## RhSi (rhodium monosilicide) (Pnma), Pt impurity, rich limits from the elemental reference phases or the onset of spontaneous vacancy formation, neglecting secondary compound phases
RPBE on r²SCAN geometries results
remark: the same calculation in r2SCAN missed its lab check
Q (V_Rh mechanism, equilibrium, Rh-rich, from the most stable site): 5.26 eV
equilibrium activation energy for diffusion by the Rh vacancy mechanism, relative to its most stable site (Si-rich limit): 3.68 eV